zinc blende CdTe, substitutional Ge impurity at the Cd site, in its lowest form at each charge by r2SCAN (remark: not checked against measurements) → isotropic elastic dipole in charge state +1 with the Fermi level at the VBM (positive for lattice expansion) 0.9 eV